First-principles data

## Zn2Ga2S2Se3 in P-3m1
rev-vdW-DF2 results
hole mass (harmonic mean over directions): 0.373 m_e
shear modulus (Hill average): 23.18 GPa
Young's modulus (Hill average): 58.74 GPa
elastic constant C11: 102.5 GPa
elastic constant C12: 37.51 GPa

## Ba2YNbO6 in Fm-3m
DFT (r2SCAN) results
remark: doubtful
electron effective mass: 0.71 electron masses

## Sr2Bi2S7 in Imma, at 8 gigapascals
DFT (r2SCAN) results
remark: doubtful: two programs disagree under PBEsol
lattice constant c: 10.26 Å
shortest distance from S to its first shell of neighbours: 2.349 Å
longest distance from S to its first shell of neighbours: 2.978 Å

## PbAl2ZrO6 in Amm2
DFT (PBEsol) results
static dielectric constant: 22

## CoCl3 (cobalt(III) chloride) in C2/m
DFT-LDA results
calculated band gap: 0.9 eV

## Hf2Sn in I4/mmm
DFT-LDA results
mean Fermi velocity: 3.353 10⁵ m/s

## ScCdIn2 in P4/mmm, on the lattice of ScZnIn2
optPBE-vdW results
density of states within about 0.2 eV of the Fermi level: 0.360 states/eV per atom
mean Fermi velocity: 7.322 10⁵ m/s

## Ti4InSn in P-6m2
DFT (r2SCAN) results
density: 6.429 g/cm³
mean distance to the nearest neighbour: 2.756 Å
lattice constant a: 4.730 Å
lattice constant c: 5.665 Å
mean distance from the In site to its 11 nearest neighbours: 2.941 Å

## Pd2PtNi9 in P4/mmm
MACE-MPA-0 (machine-learned potential) results
volume: 12 Å³ per atom

## Ti2Se3 in P21/m
MACE-MPA-0 (machine-learned potential) results
shear modulus (Hill average): 33.05 GPa
Young's modulus (Hill average): 82.03 GPa
Poisson's ratio (Hill average): 0.241
longitudinal speed of sound in a polycrystal: 4.265 km/s
transverse speed of sound in a polycrystal: 2.492 km/s
elastic Debye temperature: 299.4 K

## Ba3MoN3 in Cmcm
MS-B86bl results
remark: doubtful: it includes the strain energy of another functional's geometry
formation energy: -0.6 eV per atom

## TiZnGa in P6_3/mmc
LDA (VWN) results
calculated band gap: 0.0 eV